Relaxed structures from a DFT study of these cases:
- an O vacancy with added F near the interface of HfSiO4 on Si(001)
- an O vacancy near the interface of HfSiO4 on Si(001)

They can include metastable forms and reference structures, such as a clean host or a free molecule. Learned potentials proposed many of the starting structures, and made any amorphous part.

A periodic cell (FH4Hf19O87Si123, charge -1), relaxed in r2SCAN:
234
Lattice="10.8885 0 0 0 10.8885 0 -1.2979 0.0441 32.6726" pbc="T T T"
O 9.253 1.436 0.146
O 1.214 3.944 0.078
O 3.589 6.819 0.066
Si 0.256 5.228 0.478
Si 4.824 5.779 0.452
Si 5.632 10.251 0.467
Si 8.11 2.505 0.644
Si 7.437 8.655 0.647
Si 10.355 0.353 0.703
Si 2.554 7.93 0.739
Si 2.286 2.891 0.77
Si 6.487 1.247 1.784
Si 9.33 4.186 1.752
Si 6.453 6.876 1.813
Si 3.85 4.157 1.926
Si 3.846 9.533 1.871
Si 9.197 9.577 1.903
Si 1.047 1.415 2.062
Si 1.108 6.734 2.079
Si 7.893 5.494 3.114
Si 5.198 2.692 3.176
Si 10.564 8.18 3.248
Si 7.861 0.033 3.303
Si 10.585 2.849 3.311
Si 5.128 8.154 3.305
Si 2.472 10.889 3.254
Si 2.511 5.437 3.409
Si 6.57 4.09 4.529
Si 3.814 1.388 4.605
Si 9.23 1.43 4.631
Si 9.198 6.822 4.595
Si 1.087 9.529 4.6
Si 6.506 9.537 4.647
Si 1.087 4.105 4.711
Si 3.828 6.832 4.728
Si 10.62 0.037 5.946
Si 5.152 0.028 5.989
Si 2.451 2.713 6.01
Si 7.885 2.773 5.985
Si 5.224 5.432 5.972
Si 10.584 5.492 5.989
Si 2.43 8.201 6.017
Si 7.87 8.172 5.994
Si 6.526 1.395 7.334
Si 3.831 4.096 7.332
Si 9.258 9.556 7.313
Si 1.082 1.36 7.37
Si 9.248 4.118 7.367
Si 1.062 6.839 7.354
Si 6.538 6.802 7.38
Si 3.796 9.563 7.376
Si 2.439 0.019 8.744
Si 7.89 0.019 8.67
Si -0.278 2.743 8.712
Si 5.181 2.75 8.697
Si 2.455 5.469 8.668
Si 7.901 5.46 8.748
Si -0.286 8.205 8.693
Si 5.16 8.179 8.718
Si 1.114 4.117 10.048
Si 3.835 1.399 10.06
Si 9.222 1.376 10.058
Si 6.523 4.092 10.097
Si 3.787 6.813 10.079
Si 9.261 6.855 10.076
Si 1.071 9.525 10.085
Si 6.551 9.546 10.063
Si 5.194 0.034 11.399
Si 7.859 2.705 11.445
Si 2.502 2.782 11.392
Si -0.246 5.49 11.384
Si 5.165 5.474 11.435
Si 2.43 8.167 11.447
Si 7.894 8.187 11.442
Si -0.313 10.89 11.391
Si 1.115 1.374 12.629
Si 9.261 4.125 12.687
Si 3.838 9.559 12.733
Si 3.843 4.113 12.836
Si 1.071 6.808 12.84
Si 6.516 6.837 12.806
Si 9.232 9.557 12.822
Si 6.495 1.35 12.867
Si -0.222 2.743 13.895
Si 2.449 0.049 13.975
Si 7.889 5.41 14.056
Si 5.179 8.255 14.121
Si 5.158 2.736 14.24
Si 2.488 5.483 14.178
Si -0.304 8.191 14.167
Si 7.848 10.855 14.223
Si 9.333 1.449 15.282
Si 1.108 3.992 15.368
Si 1.164 9.604 15.391
Si 3.659 1.364 15.498
Si 3.878 6.881 15.519
Si 9.098 6.869 15.465
Si 6.617 4.07 15.556
Si 6.507 9.475 15.69
Si -0.547 5.189 16.394
Si -0.108 0.222 16.601
Si 8.336 2.944 16.742
Si 5.626 5.864 16.677
Si 2.732 8.513 16.745
Si 4.872 10.763 16.801
Si 2.037 2.438 16.855
Si 7.292 7.542 16.86
O 9.371 4.171 17.218
O 0.908 1.3 17.431
O 3.799 9.623 17.571
H 9.996 10.348 17.606
F 0.364 5.968 17.682
O 5.348 0.803 18.089
O 8.169 2.058 18.085
H 5.231 5.496 18.06
O 2.004 8.066 18.167
O 2.409 3.011 18.338
O 7.599 7.556 18.494
Hf 0.583 7.232 19.326
O 3.145 0.653 19.605
Si 4.779 1.012 19.574
O -0.33 0.466 19.814
O 9.901 8.572 19.761
Hf 3.215 9.43 19.823
Hf 8.818 1.75 19.913
Hf 1.499 2.088 19.878
O 9.825 5.911 19.921
O -0.126 3.273 20.078
O 4.115 7.726 20.051
O 5.077 2.456 20.212
O 4.265 5.047 20.233
O 1.259 9.206 20.237
O 7.496 0.408 20.285
Hf 8.211 7.297 20.327
O 8.32 3.672 20.416
O 1.886 6.304 20.368
O 5.19 10.542 20.448
Si -0.237 9.865 20.475
Si 9.722 4.411 20.654
Si 3.488 6.38 20.73
Si 4.198 3.611 20.983
O 2.664 3.147 21.052
O 7.586 8.998 21.247
Si 6.613 10.376 21.414
O 7.02 6.236 21.632
O 1.369 0.944 21.849
O 3.151 9.759 22.003
O -0.603 9.895 22.042
O 9.328 1.667 22.082
O 9.981 4.764 22.225
O 3.62 6.585 22.305
O 9.282 7.368 22.315
O 4.87 3.885 22.475
O 6.907 0.57 22.639
O 5.726 9.254 22.586
Si 2.652 0.297 22.669
O 3.824 1.351 22.896
Si 8.015 1.674 23.096
Si 9.657 6.04 23.18
Hf 7.338 8.01 23.169
Hf -0.185 0.403 23.283
O 7.324 3.115 23.333
Hf 6.533 5.043 23.3
Hf 4.124 8.211 23.311
O 5.731 6.976 23.884
O 8.247 5.883 24.011
O 2.075 7.999 24
O 1.848 10.897 24.065
Hf 4.556 2.683 24.177
O 0.035 6.19 24.151
O 8.898 1.004 24.331
O 7.85 9.14 24.637
Si 1.331 6.826 24.86
O -0.238 10.036 24.932
O 5.668 1.315 25.002
O 5.615 4.385 25.148
O 2.424 5.669 25.201
O 3.97 9.217 25.153
O 2.999 3.122 25.311
Hf 1.741 9.443 25.705
Hf 8.862 10.329 25.78
Si 2.52 4.395 26.199
O 0.947 7.691 26.174
Si 5.905 1.103 26.565
Si 4.518 9.272 26.686
O 7.442 0.685 26.904
O -1.058 1.18 26.944
O 1.066 4.28 26.932
O 5.646 8.168 27.053
O 5.055 10.736 27.067
Hf 5.705 4.426 27.202
O 1.206 10.652 27.183
O 5.617 2.498 27.292
O 3.588 4.616 27.429
O 8.985 9.177 27.389
O 3.147 9.105 27.511
O 7.624 4.714 27.727
Si 0.209 0.781 27.813
O 1.13 2.018 28.398
O 5.188 6.145 28.638
Si 5.801 7.653 28.611
Hf 8.408 1.096 28.67
Hf 0.599 4.101 28.783
O 9.568 3.205 28.878
Si 8.483 8.888 28.892
Si 8.645 4.598 28.98
O 7.389 7.678 28.975
O 3.536 0.847 29.063
O -0.924 5.608 29.057
O -0.585 0.293 29.173
O 5.251 3.809 29.544
O 7.842 10.263 29.451
Si 2.308 1.698 29.582
O 1.62 5.72 29.641
O 4.912 8.573 29.576
Hf 3.683 5.048 29.714
Hf 3.356 9.785 29.691
O 7.171 2.074 29.769
O -1.082 8.505 29.816
O 2.41 3.313 29.889
O 1.624 8.785 29.932
O 7.722 4.55 30.321
Si 6.549 3.396 30.431
Hf 0.181 7.018 30.422
O 1.573 0.676 30.612
Hf 0.192 10.105 30.753
O 3.973 5.391 31.595
O 3.856 10.262 31.576
O -0.942 6.094 31.731
H 6.56 8.299 31.947
O 6.122 3.185 31.963
O -1.048 10.799 32.046
O 0.404 8.43 32.065
H 1.695 2.238 32.347

A periodic cell (FH4Hf19O87Si123, net moment 1 μB), relaxed in r2SCAN:
234
Lattice="10.8885 0 0 0 10.8885 0 -1.2979 0.0441 32.6726" pbc="T T T"
O 9.239 1.429 0.136
O 1.204 3.94 0.062
O 3.582 6.815 0.06
Si 4.82 5.777 0.444
Si 0.252 5.227 0.461
Si 5.631 10.251 0.468
Si 8.102 2.504 0.632
Si 7.43 8.65 0.632
Si 10.345 0.35 0.69
Si 2.551 7.928 0.732
Si 2.277 2.886 0.75
Si 9.325 4.184 1.733
Si 6.481 1.245 1.775
Si 6.447 6.873 1.802
Si 3.841 4.15 1.908
Si 3.842 9.529 1.863
Si 9.19 9.569 1.886
Si 1.039 1.412 2.046
Si 1.102 6.728 2.065
Si 7.884 5.486 3.096
Si 5.185 2.685 3.16
Si 10.554 8.171 3.23
Si 2.461 10.884 3.237
Si 7.855 0.024 3.286
Si 10.575 2.843 3.293
Si 5.121 8.148 3.292
Si 2.502 5.426 3.391
Si 6.559 4.083 4.508
Si 3.801 1.381 4.587
Si 9.222 1.421 4.609
Si 9.188 6.813 4.576
Si 1.076 9.521 4.578
Si 6.497 9.53 4.63
Si 1.075 4.097 4.691
Si 3.818 6.823 4.707
Si 10.608 0.026 5.926
Si 5.139 0.017 5.971
Si 2.436 2.704 5.992
Si 7.871 2.761 5.962
Si 5.212 5.422 5.952
Si 10.572 5.481 5.971
Si 2.418 8.191 5.994
Si 7.857 8.162 5.976
Si 1.067 1.348 7.348
Si 6.512 1.384 7.312
Si 3.817 4.086 7.311
Si 9.232 4.104 7.344
Si 1.052 6.829 7.33
Si 9.245 9.546 7.292
Si 6.524 6.79 7.359
Si 3.78 9.55 7.356
Si -0.297 2.727 8.695
Si 5.163 2.736 8.677
Si 7.883 5.443 8.729
Si 2.442 5.46 8.65
Si -0.3 8.19 8.672
Si 5.143 8.164 8.701
Si 2.419 10.892 8.726
Si 7.875 10.895 8.651
Si 3.815 1.385 10.036
Si 9.203 1.359 10.043
Si 1.094 4.107 10.02
Si 6.535 9.532 10.039
Si 6.503 4.075 10.078
Si 3.774 6.799 10.066
Si 9.248 6.835 10.05
Si 1.05 9.509 10.068
Si 5.175 0.019 11.377
Si 7.835 2.687 11.434
Si 2.478 2.772 11.366
Si 5.15 5.45 11.43
Si -0.264 5.471 11.371
Si 2.41 8.152 11.433
Si 7.877 8.165 11.415
Si -0.341 10.866 11.384
Si 1.089 1.368 12.599
Si 9.236 4.107 12.675
Si 3.825 9.544 12.712
Si 3.816 4.09 12.822
Si 1.052 6.79 12.822
Si 6.517 6.811 12.789
Si 9.197 9.526 12.812
Si 6.469 1.329 12.852
Si 2.435 0.054 13.946
Si -0.262 2.708 13.891
Si 7.881 5.391 14.08
Si 5.165 8.223 14.101
Si 5.128 2.711 14.233
Si 2.466 5.465 14.174
Si -0.328 8.163 14.16
Si 7.799 10.817 14.218
Si 9.29 1.397 15.27
Si 1.074 3.97 15.345
Si 1.147 9.6 15.328
Si 3.639 1.339 15.503
Si 9.109 6.842 15.508
Si 3.866 6.865 15.503
Si 6.575 4.045 15.555
Si 6.452 9.444 15.7
Si -0.564 5.127 16.449
Si -0.127 0.183 16.579
Si 8.277 2.876 16.741
Si 5.604 5.848 16.692
Si 2.66 8.481 16.709
Si 2.002 2.421 16.848
Si 4.786 10.701 16.838
Si 7.28 7.527 16.891
O 9.308 4.101 17.191
O 0.879 1.276 17.375
O 3.678 9.588 17.6
H 10.003 10.302 17.6
F 0.311 5.686 17.811
O 1.733 7.85 17.888
O 5.328 0.747 18.099
O 8.138 2.004 18.093
H 5.2 5.478 18.07
O 2.361 3.004 18.327
O 7.588 7.568 18.519
Hf 0.569 7.179 19.282
O 3.174 0.715 19.633
Si 4.806 1.06 19.583
O -0.292 0.477 19.811
O 9.94 8.569 19.761
Hf 8.84 1.738 19.917
Hf 1.52 2.134 19.931
O 9.781 5.905 19.946
O 4.054 7.747 19.894
Hf 3.309 9.533 20.03
O -0.122 3.293 20.107
O 1.335 9.228 20.107
O 5.117 2.51 20.192
O 4.301 5.086 20.224
O 7.509 0.413 20.307
O 1.891 6.298 20.345
O 8.316 3.644 20.432
Hf 8.229 7.322 20.354
Si -0.165 9.861 20.436
O 5.205 10.607 20.51
Si 9.701 4.41 20.681
Si 3.493 6.421 20.666
Si 4.243 3.66 20.988
O 2.707 3.198 21.062
O 7.62 9.025 21.291
Si 6.645 10.399 21.457
O 7.044 6.255 21.652
O 1.403 0.991 21.884
O -0.474 9.876 22.016
O 9.352 1.644 22.081
O 3.156 9.804 22.078
O 3.663 6.698 22.225
O 9.961 4.769 22.251
O 9.306 7.389 22.334
O 4.91 3.92 22.482
O 5.733 9.257 22.598
Si 2.671 0.364 22.736
O 6.931 0.588 22.675
O 3.862 1.395 22.904
Si 8.054 1.685 23.113
Si 9.68 6.061 23.198
Hf 7.37 8.015 23.198
Hf -0.161 0.389 23.29
O 7.378 3.134 23.349
Hf 6.577 5.044 23.323
Hf 4.175 8.204 23.382
O 5.751 6.977 23.919
O 8.271 5.928 24.039
O 2.117 8.008 24.026
O 1.863 0.064 24.118
O 0.071 6.202 24.15
Hf 4.583 2.721 24.206
O 8.94 1.015 24.341
O 7.856 9.174 24.644
Si 1.359 6.836 24.875
O -0.219 10.02 24.93
O 5.671 1.328 25.014
O 5.643 4.4 25.153
O 2.455 5.678 25.203
O 3.986 9.264 25.184
O 3.015 3.133 25.324
Hf 1.762 9.449 25.736
Hf 8.89 10.342 25.797
Si 2.533 4.407 26.21
O 0.97 7.693 26.191
Si 5.923 1.12 26.577
Si 4.536 9.303 26.716
O 7.461 0.701 26.901
O -1.043 1.187 26.946
O 1.075 4.297 26.932
O 5.66 8.191 27.067
O 5.074 10.762 27.102
Hf 5.722 4.448 27.225
O 1.203 10.644 27.21
O 5.64 2.52 27.294
O 3.599 4.629 27.438
O 8.996 9.179 27.393
O 3.16 9.122 27.529
O 7.638 4.736 27.737
Si 0.218 0.793 27.826
O 1.145 2.03 28.395
O 5.194 6.165 28.643
Si 5.811 7.671 28.625
Hf 8.415 1.111 28.676
Hf 0.609 4.112 28.784
O 9.578 3.217 28.882
Si 8.49 8.899 28.897
Si 8.658 4.611 28.991
O 7.398 7.688 28.988
O 3.551 0.861 29.07
O -0.912 5.62 29.06
O -0.582 0.316 29.185
O 7.849 10.275 29.447
O 5.266 3.83 29.532
Si 2.321 1.71 29.583
O 1.63 5.731 29.639
O 4.92 8.592 29.587
Hf 3.686 5.062 29.712
Hf 3.359 9.799 29.698
O 7.175 2.086 29.771
O -1.072 8.519 29.816
O 2.419 3.325 29.893
O 1.63 8.789 29.938
O 7.733 4.558 30.331
Si 6.554 3.409 30.429
Hf 0.19 7.028 30.418
O 1.585 0.679 30.605
Hf 0.199 10.112 30.751
O 3.981 5.394 31.594
O 3.854 10.273 31.582
O -0.941 6.102 31.724
H 6.549 8.295 31.931
O 6.112 3.191 31.957
O -1.05 10.802 32.038
O 0.402 8.437 32.066
H 1.685 2.23 32.331

A periodic cell (FH4Hf19O87Si123, charge +1), relaxed in r2SCAN:
234
Lattice="10.8885 0 0 0 10.8885 0 -1.2979 0.0441 32.6726" pbc="T T T"
O 1.205 3.913 0.047
O 9.234 1.402 0.124
O 3.587 6.794 0.064
Si 0.257 5.203 0.442
Si 4.823 5.755 0.437
Si 5.634 10.228 0.459
Si 8.101 2.482 0.618
Si 7.43 8.62 0.615
Si 10.342 0.326 0.68
Si 2.277 2.857 0.732
Si 2.551 7.909 0.722
Si 9.332 4.154 1.718
Si 6.486 1.217 1.762
Si 6.455 6.844 1.791
Si 3.843 4.118 1.89
Si 3.847 9.502 1.854
Si 9.191 9.537 1.869
Si 1.041 1.384 2.032
Si 1.106 6.7 2.051
Si 5.185 2.651 3.143
Si 7.89 5.449 3.08
Si 10.554 8.137 3.213
Si 2.462 10.852 3.221
Si 10.577 2.812 3.276
Si 5.125 8.115 3.276
Si 7.856 10.878 3.269
Si 2.504 5.393 3.372
Si 6.563 4.043 4.488
Si 3.805 1.344 4.57
Si 9.227 1.383 4.588
Si 9.196 6.77 4.559
Si 1.082 9.482 4.559
Si 6.502 9.493 4.612
Si 1.08 4.06 4.672
Si 3.826 6.784 4.685
Si 7.876 2.718 5.941
Si 5.216 5.38 5.931
Si 10.61 10.873 5.904
Si 2.438 2.665 5.971
Si 10.584 5.439 5.959
Si 2.426 8.149 5.973
Si 7.857 8.113 5.95
Si 5.142 10.864 5.953
Si 1.069 1.306 7.323
Si 6.523 1.334 7.292
Si 3.823 4.042 7.286
Si 9.235 4.06 7.321
Si 6.525 6.746 7.34
Si 1.079 6.777 7.318
Si 3.787 9.504 7.338
Si 9.255 9.484 7.256
Si 5.168 2.691 8.648
Si -0.287 8.135 8.642
Si 7.882 10.818 8.616
Si -0.296 2.681 8.671
Si 2.473 5.411 8.654
Si 7.884 5.398 8.708
Si 5.145 8.114 8.692
Si 2.42 10.848 8.701
Si 3.82 1.341 10.003
Si 9.209 1.279 9.991
Si 1.098 4.06 9.998
Si 9.262 6.785 10.022
Si 1.054 9.456 10.036
Si 6.543 9.471 10.028
Si 6.498 4.031 10.053
Si 3.806 6.75 10.092
Si 2.484 2.722 11.344
Si 7.814 2.587 11.355
Si -0.266 5.418 11.359
Si 2.396 8.105 11.429
Si 7.911 8.109 11.412
Si -0.333 10.807 11.358
Si 5.17 10.853 11.351
Si 5.21 5.409 11.48
Si 1.136 1.265 12.569
Si 9.252 3.946 12.566
Si 3.849 9.47 12.693
Si 6.446 1.286 12.821
Si 3.793 4.06 12.805
Si 1.024 6.758 12.832
Si 9.195 9.497 12.806
Si 6.662 6.732 12.862
Si -0.227 2.609 13.842
Si 2.472 10.874 13.974
Si 8.019 5.157 14.126
Si 5.212 8.157 14.086
Si 5.08 2.666 14.205
Si 2.439 5.435 14.175
Si -0.32 8.183 14.198
Si 7.78 10.793 14.2
Si 9.273 1.367 15.243
Si 0.905 4.054 15.31
Si 1.165 9.584 15.385
Si 3.553 1.396 15.509
Si 6.518 3.957 15.533
Si 3.885 6.827 15.477
Si 6.37 9.492 15.682
Si 9.773 5.106 15.867
Si 9.396 7.291 16.069
Si -0.151 0.196 16.598
Si 8.22 2.824 16.736
Si 5.634 5.82 16.672
Si 2.693 8.414 16.745
Si 1.878 2.528 16.856
Si 7.199 7.619 16.947
Si 4.704 10.753 16.855
O 9.165 4.151 17.07
O 0.82 1.33 17.356
F -0.641 7.846 17.459
O 3.654 9.59 17.607
H 9.982 10.365 17.649
O 1.895 7.609 17.901
O 5.298 0.777 18.103
O 8.177 1.978 18.099
H 5.26 5.466 18.064
O 2.292 3.073 18.325
O 7.437 7.679 18.577
Hf 0.531 7.362 19.269
O 3.149 0.778 19.622
Si 4.78 1.128 19.586
O -0.295 0.571 19.85
O 9.81 5.992 19.799
O 3.997 7.808 19.931
O 9.882 8.687 19.862
Hf 8.828 1.813 19.96
Hf 1.503 2.199 19.969
O 1.299 9.302 20.011
O -0.129 3.365 20.074
Hf 3.31 9.603 20.09
O 5.089 2.59 20.162
O 4.234 5.157 20.209
O 7.475 0.501 20.337
O 8.318 3.747 20.366
O 1.797 6.385 20.365
Hf 8.205 7.404 20.366
Si -0.179 9.959 20.478
O 5.177 10.685 20.53
Si 9.709 4.516 20.595
Si 3.401 6.474 20.677
Si 4.226 3.736 20.984
O 2.695 3.261 21.079
O 7.589 9.096 21.304
Si 6.619 10.467 21.48
O 7.039 6.321 21.644
O 1.401 1.075 21.917
O 9.335 1.712 22.1
O 3.103 9.86 22.096
O -0.414 9.953 22.064
O 9.953 4.886 22.16
O 3.605 6.729 22.238
O 9.289 7.47 22.323
O 4.913 3.982 22.466
O 5.693 9.308 22.6
O 6.922 0.629 22.711
Si 2.663 0.436 22.768
O 3.879 1.439 22.893
Si 8.042 1.732 23.139
Si 9.675 6.133 23.166
Hf 7.347 8.074 23.203
Hf -0.154 0.471 23.346
Hf 6.572 5.096 23.325
O 7.359 3.18 23.351
Hf 4.152 8.228 23.391
O 5.736 7.017 23.913
O 8.272 5.978 24.015
O 2.1 8.056 24.035
O 0.066 6.244 24.118
O 1.866 0.14 24.155
Hf 4.599 2.769 24.202
O 8.935 1.073 24.364
O 7.84 9.226 24.645
Si 1.341 6.873 24.871
O -0.222 10.076 24.946
O 5.668 1.366 25.015
O 5.646 4.447 25.147
O 2.437 5.716 25.203
O 3.981 9.291 25.182
O 3.021 3.177 25.304
Hf 1.759 9.476 25.755
Hf 8.88 10.378 25.814
Si 2.526 4.439 26.202
O 0.943 7.725 26.188
Si 5.914 1.151 26.578
Si 4.538 9.324 26.712
O 7.452 0.734 26.907
O 1.07 4.307 26.923
O -1.047 1.201 26.957
O 5.658 8.209 27.061
O 5.072 10.784 27.093
Hf 5.718 4.478 27.227
O 1.184 10.635 27.249
O 5.622 2.551 27.289
O 3.591 4.656 27.432
O 8.984 9.202 27.393
O 3.158 9.142 27.52
O 7.634 4.75 27.739
Si 0.206 0.803 27.844
O 1.144 2.041 28.392
O 5.189 6.183 28.638
Si 5.806 7.689 28.62
Hf 8.404 1.126 28.688
Hf 0.604 4.119 28.776
O 9.572 3.227 28.886
Si 8.482 8.913 28.899
Si 8.653 4.622 28.992
O 7.392 7.701 28.985
O 3.562 0.876 29.062
O -0.917 5.631 29.052
O -0.595 0.339 29.205
O 5.262 3.849 29.528
O 7.839 10.287 29.453
Si 2.328 1.72 29.573
O 1.625 5.737 29.631
O 4.914 8.611 29.578
Hf 3.679 5.074 29.703
Hf 3.35 9.814 29.692
O 7.159 2.098 29.773
O -1.076 8.528 29.81
O 2.417 3.333 29.888
O 1.627 8.784 29.93
O 7.728 4.569 30.333
Si 6.545 3.424 30.429
Hf 0.182 7.028 30.403
O 1.598 0.668 30.583
Hf 0.204 10.106 30.741
O 3.985 5.386 31.588
O 3.85 10.27 31.579
O -0.936 6.087 31.713
H 6.549 8.261 31.916
O 6.107 3.191 31.957
O -1.043 10.782 32.038
O 0.406 8.424 32.059
H 1.683 2.196 32.314

A periodic cell (FH4Hf19O87Si123, charge +1), relaxed in r2SCAN:
234
Lattice="10.8885 0 0 0 10.8885 0 -1.2979 0.0441 32.6726" pbc="T T T"
O 1.19 3.936 0.041
O 3.575 6.812 0.05
O 9.226 1.426 0.121
Si 0.242 5.225 0.438
Si 4.812 5.774 0.431
Si 5.625 10.249 0.457
Si 8.09 2.502 0.615
Si 7.42 8.644 0.612
Si 10.333 0.348 0.671
Si 2.264 2.881 0.726
Si 2.543 7.925 0.718
Si 9.316 4.181 1.713
Si 6.472 1.241 1.758
Si 6.439 6.87 1.783
Si 3.834 9.526 1.847
Si 3.829 4.144 1.885
Si 9.18 9.563 1.863
Si 1.028 1.409 2.025
Si 1.093 6.722 2.046
Si 5.173 2.68 3.136
Si 7.874 5.481 3.072
Si 10.543 8.165 3.205
Si 2.449 10.88 3.213
Si 7.845 0.017 3.263
Si 10.564 2.84 3.269
Si 5.112 8.142 3.271
Si 2.491 5.419 3.368
Si 6.547 4.077 4.479
Si 9.177 6.807 4.55
Si 1.065 9.515 4.549
Si 3.789 1.375 4.561
Si 9.212 1.415 4.582
Si 6.487 9.524 4.605
Si 1.064 4.091 4.666
Si 3.808 6.815 4.68
Si 5.127 0.01 5.942
Si 10.597 0.019 5.897
Si 7.859 2.754 5.932
Si 5.201 5.414 5.923
Si 10.56 5.475 5.943
Si 7.847 8.155 5.948
Si 2.424 2.697 5.964
Si 2.406 8.185 5.963
Si 1.055 1.34 7.316
Si 6.501 1.377 7.28
Si 3.805 4.079 7.279
Si 9.22 4.096 7.312
Si 1.042 6.823 7.298
Si 6.513 6.782 7.327
Si 3.769 9.542 7.323
Si 9.235 9.539 7.26
Si 5.151 2.728 8.645
Si 2.43 5.453 8.618
Si -0.311 8.182 8.642
Si 7.864 10.887 8.618
Si -0.309 2.718 8.663
Si 7.87 5.434 8.698
Si 5.131 8.156 8.668
Si 2.407 10.884 8.695
Si 9.192 1.349 10.011
Si 3.802 1.377 10.003
Si 1.083 4.098 9.984
Si 6.49 4.066 10.046
Si 3.762 6.791 10.032
Si 9.237 6.825 10.016
Si 1.038 9.502 10.036
Si 6.523 9.525 10.003
Si 2.466 2.765 11.34
Si -0.275 5.46 11.343
Si 5.165 10.9 11.348
Si 7.822 2.677 11.406
Si 5.135 5.439 11.401
Si 2.399 8.144 11.404
Si 7.866 8.157 11.384
Si -0.353 10.858 11.359
Si 1.078 1.36 12.576
Si 9.225 4.095 12.647
Si 3.817 9.533 12.682
Si 6.457 1.321 12.824
Si 3.802 4.082 12.797
Si 1.044 6.778 12.791
Si 6.507 6.799 12.755
Si 9.184 9.515 12.782
Si 2.428 0.043 13.938
Si -0.277 2.697 13.891
Si 7.867 5.377 14.072
Si -0.339 8.149 14.136
Si 5.154 8.207 14.094
Si 5.117 2.705 14.217
Si 2.454 5.456 14.161
Si 7.786 10.807 14.197
Si 9.271 1.377 15.262
Si 1.058 3.972 15.343
Si 1.135 9.577 15.304
Si 3.638 1.333 15.492
Si 3.852 6.847 15.499
Si 9.104 6.831 15.495
Si 6.556 4.036 15.552
Si 6.442 9.444 15.688
Si -0.572 5.125 16.477
Si -0.143 0.155 16.567
Si 5.595 5.84 16.703
Si 2.64 8.468 16.713
Si 8.262 2.856 16.751
Si 4.77 10.691 16.847
Si 1.988 2.408 16.854
Si 7.28 7.523 16.907
O 9.288 4.092 17.181
O 0.867 1.252 17.325
O 3.66 9.579 17.569
H 10.001 10.279 17.599
F 0.295 5.664 17.83
O 1.682 7.837 17.858
O 5.314 0.733 18.104
O 8.142 1.982 18.095
H 5.204 5.479 18.086
O 2.337 2.977 18.334
O 7.592 7.562 18.523
Hf 0.567 7.181 19.302
O 3.17 0.703 19.642
Si 4.801 1.058 19.593
O -0.277 0.478 19.813
O 4.041 7.756 19.844
O 9.94 8.575 19.766
Hf 8.848 1.729 19.934
Hf 1.526 2.141 19.982
O 9.784 5.908 19.952
O -0.114 3.298 20.119
O 1.34 9.214 20.115
Hf 3.316 9.54 20.112
O 5.114 2.514 20.183
O 4.319 5.094 20.219
O 7.512 0.409 20.313
O 1.904 6.292 20.336
O 8.322 3.641 20.422
Hf 8.23 7.322 20.375
Si -0.158 9.861 20.444
O 5.209 10.617 20.528
Si 3.508 6.433 20.646
Si 9.702 4.411 20.69
Si 4.261 3.672 20.995
O 2.721 3.219 21.075
O 7.624 9.028 21.303
Si 6.651 10.401 21.474
O 7.05 6.256 21.656
O 1.413 0.999 21.901
O -0.461 9.881 22.023
O 9.356 1.643 22.08
O 3.155 9.816 22.122
O 3.682 6.74 22.197
O 9.956 4.769 22.258
O 9.315 7.391 22.331
O 4.927 3.928 22.485
O 5.734 9.258 22.605
O 6.936 0.596 22.683
Si 2.676 0.385 22.772
O 3.872 1.41 22.905
Si 8.063 1.688 23.121
Si 9.688 6.066 23.203
Hf 7.379 8.017 23.214
Hf -0.158 0.387 23.311
Hf 6.589 5.041 23.341
O 7.397 3.141 23.355
Hf 4.191 8.2 23.414
O 5.76 6.976 23.934
O 8.278 5.946 24.045
O 2.131 8.009 24.037
O 1.862 0.089 24.147
O 0.079 6.209 24.149
Hf 4.587 2.731 24.222
O 8.951 1.02 24.344
O 7.853 9.19 24.643
Si 1.368 6.836 24.881
O -0.218 10.013 24.934
O 5.668 1.327 25.015
O 5.647 4.404 25.152
O 2.462 5.675 25.197
O 3.991 9.284 25.19
O 3.013 3.131 25.328
Hf 1.768 9.447 25.755
Hf 8.893 10.346 25.81
Si 2.53 4.408 26.211
O 0.977 7.689 26.199
Si 5.924 1.125 26.58
Si 4.543 9.313 26.722
O 7.464 0.709 26.899
O -1.042 1.187 26.941
O 1.07 4.303 26.925
O 5.662 8.196 27.067
O 5.081 10.768 27.114
Hf 5.721 4.456 27.236
O 1.192 10.631 27.228
O 5.638 2.528 27.288
O 3.595 4.633 27.438
O 8.988 9.174 27.392
O 3.161 9.127 27.526
O 7.636 4.744 27.737
Si 0.214 0.797 27.828
O 1.146 2.034 28.385
O 5.187 6.173 28.641
Si 5.807 7.677 28.627
Hf 8.411 1.12 28.678
Hf 0.605 4.114 28.778
O 9.574 3.221 28.879
Si 8.483 8.902 28.898
Si 8.657 4.617 28.99
O 7.392 7.692 28.995
O 3.554 0.868 29.061
O -0.913 5.625 29.053
O -0.589 0.329 29.188
O 7.844 10.282 29.443
O 5.266 3.84 29.517
Si 2.323 1.714 29.573
O 1.627 5.734 29.63
O 4.914 8.601 29.584
Hf 3.678 5.068 29.703
Hf 3.351 9.807 29.692
O 7.167 2.091 29.769
O -1.075 8.525 29.811
O 2.416 3.328 29.888
O 1.625 8.786 29.932
O 7.731 4.562 30.33
Si 6.549 3.417 30.422
Hf 0.187 7.033 30.404
O 1.589 0.675 30.59
Hf 0.197 10.113 30.741
O 3.979 5.392 31.586
O 3.846 10.278 31.575
O -0.948 6.107 31.709
O 6.098 3.197 31.947
H 6.536 8.287 31.911
O -1.056 10.802 32.026
O 0.395 8.439 32.058
H 1.67 2.221 32.308
